Simulation summary

r2SCAN predicts that an O atom (bonded to 2 Ga and 1 Zn; 2.81 Å from the defect) at an O vacancy holding one H (charge -1; as H on metal; the missing O was bonded to 2 In, 1 Ga and 1 Zn; nearest metals Ga at 1.9 Å, Zn at 2.1 Å, In at 2.2 Å, In at 2.4 Å and In at 3.6 Å) in a-InGaZnO (In:Ga:Zn = 3:2:1) (remark: not checked against measurements; a learned potential made the glass; it may ionize in a larger cell; metals trap two of the electrons, and in HSE06 such forms are almost never as stable as charge +1; without the cell's charged background, about 0.2 eV higher per unit of positive charge; with the core hole its sign may differ) has an initial-state O 1s binding-energy shift (relative to its element's mean in the defect-free film) of 0.31 eV and an initial-state O 1s binding-energy shift (relative to the same atom without the defect) of 0.01 eV.